First-principles data

formula & symmetry & case & theory & remark & result \\
\hline
bare Pt(111) versus methylated amorphous SiO2 (a model of SiOCH), with 2.8 Si-CH3 and 1.4 OH per nm² & - & initial uptake of tricarbonyl(trimethylenemethane)ruthenium after the inhibitor bis(dimethylamino)dimethylsilane (100 Pa; a full layer wherever it stays), precursor at 10 Pa & transition-state theory on r²SCAN+rVV10 (no better than guessing on published processes) & this method missed its lab check on sticking probabilities; first steps on ideal surfaces, not a film's selectivity; one patch of a glass that a learned potential made; the slab may have a lower form; this approach missed its lab check on selectivity; uptake on Pt(111) may be too high; uptake on SiOCH may be too high & lg of the substrate-to-substrate uptake rate ratio, Pt(111) divided by SiOCH, T = 250 °C 18.5; lg of the substrate-to-substrate uptake rate ratio, Pt(111) divided by SiOCH, T = 350 °C 16.2 \\
GeSi3 & P-4m2 & interstitial F, an ordered alloy & r²SCAN with HSE06 band edges & a lower state may be missing; this method missed its lab check & charge-state transition level (+/-) referenced to the VBM 0.58 eV; charge-state transition level (+/-) under the CBM 0.35 eV \\
GaSb & #216 & (111) ISF, normal strain of −3% across the plane (negative = compressive), σ_⊥ held at the resulting value and its work included, one per 48 Å in a periodic cell & HSE06 on r²SCAN geometries & not checked against measurements & calculated band gap of the perfect crystal 0.619 eV \\
Ruddlesden-Popper-type Sr3Hf2O7 & - & film orientation: (001), biaxial strain: -2%, space group: C2/c, axes: ideal Ruddlesden-Popper cell with a ≤ b & r²SCAN+rVV10 & not checked against measurements & cell parameter a 3.997 angstrom; b 3.997 angstrom; unit-cell edge length c 21.363 angstrom; V/Z 170.64 Å³; mean bridging-anion bond angle between neighbouring octahedra 158.1 degrees; max(abs(α − 90°), abs(β − 90°), abs(γ − 90°)) 0.2 degrees \\
clean Ru(0001) & - & reaction CH3S* → CH3* + S* at a full inhibitor layer of methanethiol (bound by MeSH → CH3S* + ½ H2; 6.3 per nm²), supercell area of 1.57 nm² & transition-state theory on rev-vdW-DF2//r²SCAN+rVV10 & r2SCAN+rVV10 missed its lab check on layers' densities and losses; the product can fall back, so it assumes a further step that takes 1 s; the products may lie far above their lowest places & log10 of the net turnover frequency in s⁻¹ at 150 °C, neglecting competing reactions 0.2; log10 of the net turnover frequency in s⁻¹ at 250 °C, neglecting competing reactions 0.2; log10 of the net turnover frequency in s⁻¹ at 350 °C, neglecting competing reactions 0.1; log10 of the net turnover frequency in s⁻¹ at 450 °C, neglecting competing reactions 0.1 \\
amorphous InGaZnO4 (cooled at 270 K/ps) & - & O atom (bonded to 1 In, 2 Ga and 1 Zn; to 1 In and 2 Ga without the defect; 2.51 Å from the defect) at interstitial H (charge -1; as H on metal; nearest metals Ga at 1.6 Å, Ga at 2.2 Å, In at 2.2 Å, Ga at 2.8 Å and Zn at 3.0 Å) & r2SCAN & such values missed their lab check; a learned potential made the glass; usually not the lowest form at this charge & C_Q(¹⁷O) -2.36 MHz; EFG asymmetry parameter η 0.48 \\
the aqueous cleavage of the Zr-O bond of ZrF3-OZr(OH)3 (a cluster model of ZrO2) by HF & - & 3 further explicit waters, etchant at 1 mol/L, an alternative to the lowest path found, a path on which the metal first binds the new group & ωB97M-V/C-PCM//B3LYP-D4 & this method missed its lab check; the metal has fewer neighbors than in many solids, so may react far more easily than its film; the metal may hold too few waters; ωB97M-V's barriers on metals are below measured ones; forms with a further bridge, which can be much lower, were left out & maximum Gibbs energy rise from the reactants or any minimum to a later transition state at 25 °C 87.7 kJ/mol \\
Mo + Cd system (two neutral atoms in free space) & - & lowest electronic state found, classical scattering, repulsive part of the potential, vs. center-of-mass energy & scalar-relativistic PBE0 & not checked against measurements & MTCS at 100 eV 5.12 Å²; MTCS at 300 eV 3.20 Å²; MTCS at 1000 eV 1.83 Å²; MTCS at 3000 eV 0.994 Å² \\
non-crystalline In–Ga–Zn oxide with [In]:[Ga]:[Zn] = 1:1:4 & - & O atom (bonded to 1 In and 3 Zn; 3.14 Å from the defect) at an O vacancy holding one H (charge +1; as H on metal; the missing O was bonded to 1 In and 3 Zn; nearest metals Zn at 1.9 Å, Zn at 1.9 Å, Zn at 1.9 Å, In at 2.4 Å and Zn at 3.4 Å) & HSE06 on r²SCAN geometries & such values missed their lab check; a learned potential made the glass & C_Q(¹⁷O) 2.27 MHz \\
amorphous In-Zn oxide (In:Zn = 1:1) & - & O atom (bonded to 1 In and 3 Zn; 3.49 Å from the defect) at interstitial H (charge +1; as a hydroxyl; nearest metals Zn at 2.5 Å, In at 2.6 Å, In at 2.6 Å, Zn at 2.6 Å and Zn at 2.9 Å) & r2SCAN & not checked against measurements; a learned potential made the glass; includes a lasting rearrangement of the glass; without the cell's charged background, about 0.2 eV higher per unit of positive charge; with the core hole its sign may differ & initial-state ΔBE(O 1s) vs. the O mean in the defect-free film 0.35 eV; O 1s binding energy shift without final-state effects, relative to the same atom in the absence of the defect -0.04 eV \\
clean Si(001)-2×1, strained by −3.0% in its plane & - & reaction Al (adatom) + Si (top layer) → Al (top layer) + Si (adatom) (an adatom's exchange into the top layer), 2.22 nm² cell & RPBE//r²SCAN+rVV10 & not checked against measurements & net energy change on reaction, ΔE 0.31 eV \\
B at the grain boundary of a Σ3 (112)[1-10] symmetric tilt bicrystal of fcc Ir & - & at interstitial sites, 2.76 atoms nm⁻² of solute & PBEsol+SOC + Landauer transport & the same calculation in r2SCAN missed its lab check on pure metals' clean boundaries; may not be converged & increase in resistance-area product over the clean boundary -0.047 fΩ m²; Sharvin-corrected specific resistance 0.555 fΩ m²; average probability of electron reflection 51.3 %; specific Landauer conductance (per unit area) 0.9249 ×10¹⁵ S/m² \\
polar orthorhombic (Pca21) ZrO2 with La on 3.12% of the cation sites, Ga on 3.12% of the cation sites and compensating vacancies on 1.56% of the O sites & - & stress-free, one quasi-random Zr30LaGaO63 cell, uniform polarization reversal with oxygen crossing the cation planes, through Pbcm & r2SCAN & not checked against measurements & barrier height for polarization switching 130.7 meV per formula unit; energy of the switched state relative to the initial state, with the dopant sites unchanged -2.7 meV per formula unit; spontaneous polarization P_s (half the switched charge along c) 67.8 μC/cm² \\
Sc + Ti system (two neutral atoms in free space) & - & lowest electronic state found, relative to the separated-atom limit & scalar-relativistic MP2 & not checked against measurements & interaction energy ΔE_int at 0.3 Å 3653.8 eV; interaction energy ΔE_int at 0.35 Å 2472.1 eV; interaction energy ΔE_int at 0.4 Å 1722.7 eV; interaction energy ΔE_int at 0.45 Å 1240.6 eV; interaction energy ΔE_int at 0.5 Å 922.5 eV; interaction energy ΔE_int at 0.6 Å 538.7 eV \\
N2 as a molecular interstitial in an amorphous oxide with cation composition Ga:Zn = 5:1 & - & charge 0, incorporated as molecular N2, both N ends free of metal bonds & r2SCAN & a learned potential made the glass & d_N–N 1.093 angstrom; wavenumber of the highest harmonic normal mode of the defect in a frozen host 2398 cm⁻¹; average Bader charge of those N atoms -0.03 e \\
aluminum interstitial in hydrogenated SiCN glass, 39 at.% hydrogen & - & averaged over the lowest-energy site in each cell & PBEsol on r²SCAN geometries & not checked against measurements; the glass is a bond-switching model; inside a band & charge-state transition level (3+/+) referenced to the VBM -0.27 eV \\
the gas-phase ion-pair formation e⁻ + InMeBr → InMe⁺ + Br⁻ + e⁻ & - & - & B2GP-PLYP-D3(BJ)//ωB97X-D3(BJ) & not checked against measurements & thermochemical onset at 0 K 6.33 eV \\
the reaction MoCl2* → MoCl* + Cl* on Mo(111) & - & - & RPBE//rev-vdW-DF2 & - & reaction barrier measured from the adsorbed reactant 0.34 eV \\
reactant complex of the gas-phase reaction Ru(dmbd)(CO)2 + C6H5OH → RuH(OC6H5)(dmbd)(CO)2 & - & singlet; second reactant: a molecular model of a phenolic hydroxyl; surface modeled: an oxidised carbon mask, or a resist; dmbd: 2,3-dimethylbutadiene & r²SCAN-D4//ωB97X-D3(BJ) & not checked against measurements & enthalpy minus the summed enthalpies of the isolated reactants, all at 298 K -71.0 kJ/mol \\
bare W(110) & - & reaction Mo(cht)(CO)3 → C10H7MoO3* + H* (by C-H scission; Mo(cht)(CO)3 = tricarbonyl(cycloheptatriene)molybdenum) at a full inhibitor layer of acetylacetone (enol) (bound by Hacac → C5H7O2* + ½ H2; 2.7 per nm²), less one molecule per cell,, 1.48 nm² cell, gas at 10 Pa & transition-state theory on rev-vdW-DF2//r²SCAN+rVV10 & not checked against measurements; assumes that the H is carried off; with estimated vibrations & log10 of the net turnover frequency in s⁻¹ at 150 °C, neglecting competing reactions 4.2; log10 of the net turnover frequency in s⁻¹ at 250 °C, neglecting competing reactions 4.1; log10 of the net turnover frequency in s⁻¹ at 350 °C, neglecting competing reactions 4.1 \\
gaseous IrCl(OH) & - & name: chloro(hydroxo)iridium & ωB97X-D3(BJ) & - & harmonic frequency 1 of 6 (lowest to highest) 121 cm⁻¹; harmonic frequency 2 of 6 (lowest to highest) 174 cm⁻¹; harmonic frequency 3 of 6 (lowest to highest) 415 cm⁻¹; harmonic frequency 4 of 6 (lowest to highest) 588 cm⁻¹; harmonic frequency 5 of 6 (lowest to highest) 720 cm⁻¹; harmonic frequency 6 of 6 (lowest to highest) 3913 cm⁻¹ \\
reaction Cu(acac)2(g) + 4 AlH3(N(CH3)3)(g) → CuAl2(s) + 2 AlH2(acac)(g) + 4 N(CH3)3(g) + 4 H2(g) & - & acac: acetylacetonate & r²SCAN+rVV10//rev-vdW-DF2 & this method missed its lab check, putting depositions too far uphill & ZPE-uncorrected reaction energy (electronic energies only) -3.57 eV; Gibbs free energy change at 200 °C for gaseous reactants and products each at 1 bar -6.81 eV; Gibbs free energy change at 300 °C for gaseous reactants and products each at 1 bar -7.43 eV; Gibbs free energy change at 400 °C for gaseous reactants and products each at 1 bar -8.05 eV \\
the aqueous cleavage of the Si-O bond of Si(OH)F2-OSiH3 (a cluster model of SiO2) by OH⁻ & - & 3 further explicit waters, etchant at 1 mol/L, associative path & LC-ωPBE-D3(BJ)/SMD//B3LYP-D4 & this method missed its lab check & maximum Gibbs energy rise from the reactants or any minimum to a later transition state at 25 °C 63.4 kJ/mol; common logarithm of the transition-state theory (TST) rate per bond per second in 1 molar etchant at 25 °C 1.7 \\
non-crystalline In–Ga–Zn oxide with [In]:[Ga]:[Zn] = 1:1:2 & - & Zn atom (neighbours O at 1.94, 1.98, 2.17 and 2.26 Å; nearest metal Ga at 2.72 Å; 2.15 Å from the defect) at an O vacancy (charge +1; the missing O was bonded to 1 In, 1 Ga and 2 Zn; nearest metals Zn at 2.2 Å, Ga at 2.3 Å, In at 2.5 Å, Zn at 2.7 Å and Zn at 2.9 Å) & HSE06 on r²SCAN geometries & a learned potential made the glass; this form is never the stable one in HSE06 & integrated s spin density within the atom's PAW sphere 0.027 electrons; n_p↑ − n_p↓ within the atomic PAW sphere 0.028 electrons; local d spin magnetization in the PAW sphere 0.021 electrons \\